Within r²SCAN, AlBBe in F-43m, cubic (temperature: 300, grain: 20) (remark: without scattering by electrons) is found to have a max. principal κ$_L$ (300 K, BTE, r2SCAN) of 29.19 W/mK, an isotropic average of the lattice thermal conductivity tensor at 300 K without isotopic disorder (phonon Boltzmann equation, r2SCAN meta-GGA) of 29.63 W/mK, an a-axis lattice thermal conductivity at 300 K (r2SCAN, phonon BTE) of 29.19 W/mK, a phonon thermal conductivity along b at 300 K from r²SCAN Boltzmann transport calculations of 29.19 W/mK and a κ$_{ph}$ ∥ c (300 K, BTE, r2SCAN) of 29.19 W/mK.
Within r2SCAN+rVV10, zinc blende germanium carbide (temperature: 300) is found to have a max. principal κ$_L$ (300 K, BTE, r2SCAN) of 290.98 W/mK, an isotropic average of the lattice thermal conductivity tensor at 300 K without isotopic disorder (phonon Boltzmann equation, r2SCAN meta-GGA) of 1184.32 W/mK, a four-phonon scattering fraction for heat-carrying modes at 300 K from the Boltzmann transport equation with r2SCAN of 1.9 %, a thermal-conductivity-weighted median phonon mean free path at 300 K from r2SCAN BTE calculations of 429.6 nm, an a-axis lattice thermal conductivity at 300 K (r2SCAN, phonon BTE) of 290.98 W/mK and a phonon thermal conductivity along b at 300 K from r²SCAN Boltzmann transport calculations of 290.98 W/mK.